We ran PBEsol0 on Na2TeO4 (sodium tellurate(VI)) (space group I4/mmm) and found that its calculated band gap is 3.8 eV.